Computed values

[ωB97X-D3(BJ)] transition state of the gas-phase oxidative addition Pt(CH3)2(cod) + PH3 → PtH(CH3)2(PH2)(cod), singlet path; cod: 1,5-cyclooctadiene: length of the breaking P–H bond = 1.67 Å, MBO of the breaking P–H bond = 0.54, interatomic distance R(Pt-P) of the incipient bond = 2.49 Å, Mayer's bond order for the nascent platinum-phosphorus bond = 0.53, interatomic distance R(Pt-H) of the incipient bond = 1.70 Å, Mayer's bond order for the nascent platinum-hydrogen bond = 0.42